CuSnO2 in P4mm, tetragonal, 2D form, 1-layer
functional: rev-vdW-DF2
density of states within about 0.2 eV of the Fermi energy: 0.236 states/eV per atom